Calculations on adsorbed H* on the (111) facet of Ir (Fm-3m, No. 225) (unreconstructed, with the B step (close-packed, with a triangular microfacet), on the vicinal (332) surface with terraces 12.5 Å wide, one H per 8.1 Å of step, with H at the step, in an hcp hollow, bonded to 1 Ir of the step's edge and 2 Ir of the terrace) with PBEsol yield a Δz above the unrelaxed step-edge atoms of 1.03 Å, a lateral position relative to the bulk-terminated step edge (lower-terrace side positive) of -1.59 Å and a shortest hydrogen-iridium distance of 1.84 Å.